First-principles data

compound; system; functional; remark; ¹⁷O quadrupole coupling constant (C_Q) [MHz]
InGaZnO4 in a low-density amorphous state at 4.75 g/cm³; O atom (bonded to 2 Ga and 1 Zn at 1.81 to 1.98 Å), defect-free, quenched sample 3; LAK on r2SCAN geometries; "such values missed their lab check; a learned potential made the glass"; 5.14